Task: estimate the rMS-RPBEl result for Re_{Mo} in titanium molybdenum silicide Ti3MoSi4 (Pmmm) (substitution level 1/4) (remark: doubtful: it includes the strain energy of another functional's geometry).
Answer: substitution energy 0.6 eV

Q: What does r²SCAN give for Ti substituting for Ta (site 3 of 3) in ZrTa5Al2C4 (P-3m1) (1 in 20)?
A: The substitution energy is -0.9 eV.

Q: What does rev-vdW-DF2 give for Bi_{Si} in cubic perovskite SrSiO3 (substitution level 1/8) (remark: doubtful: it includes the strain energy of another functional's geometry)?
A: The substitution energy is 6.1 eV.

Task: estimate the r²SCAN result for Zn_{Cd} (site 1 of 2) in barium cadmium antimonide Ba2Cd2Sb3 (C2/m) (substitution level 1/8).
Answer: substitution energy 0.3 eV

Q: What does PET-OMat-S (machine-learned potential) give for Fe_{Co} (site 3 of 3) in iridium cobalt silicide IrCo7Si8 (R3) (substitution level 1/14)?
A: The substitution energy is 0.2 eV.

Q: What does r²SCAN give for Sb_{Ge} in iron aluminum germanide Fe2AlGe (Fm-3m) (substitution level 1/8)?
A: The substitution energy is 0.9 eV.

Q: What does N12 give for Rh_{Pt} (site 2 of 2) in tin platinum sulfide SnPt4S10 (P-1) (substitution level 1/8) (remark: doubtful: it includes the strain energy of another functional's geometry)?
A: The substitution energy is 0.5 eV.

Q: What does PET-OMat-S (machine-learned potential) give for Ge_{In} (site 1 of 3) in scandium indium gallium nitride ScIn3GaN5 (Imm2) (substitution level 1/15)?
A: The substitution energy is -0.7 eV.